{"compound": "WBr₅ + BCl₃ → WBr₄Cl + BBrCl₂ TS (ligand exchange, gas phase)", "system": "doublet channel, step 1 (of 2)", "method": "ωB97X-D3(BJ)", "length of the W–Br bond that is cleaved in the reaction [Å]": 2.51, "tungsten-bromine bond order from Mayer analysis for the bond that the reaction breaks": 0.88, "length of the B–Cl bond that is cleaved in the reaction [Å]": 1.83, "boron-chlorine bond order from Mayer analysis for the bond that the reaction breaks": 1.03, "W-Cl bond distance (bond that forms during the reaction) [Å]": 2.67, "W–Cl Mayer BO (bond made in the reaction)": 0.36}
{"compound": "post-reaction complex for the gas-phase ligand metathesis WHBr₄ + AlH₃ → WH₂Br₃ + AlH₂Br", "system": "multiplicity = 2", "method": "ωB97X-V", "length of the W–Br bond that is cleaved in the reaction [Å]": 4.51, "tungsten-bromine bond order from Mayer analysis for the bond that the reaction breaks": 0.02, "length of the Al–H bond that is cleaved in the reaction [Å]": 3.12, "aluminum-hydrogen bond order from Mayer analysis for the bond that the reaction breaks": 0.00, "W-H bond distance (bond that forms during the reaction) [Å]": 1.67, "W–H Mayer BO (bond made in the reaction)": 0.94}